Calculated properties

Formula	Space group	System	Method	Remark	Surface energy [J/m²]
VO2(OH)	P-1	(-121) surface plane	r2SCAN+U+rVV10	perhaps lowered by a distortion	0.49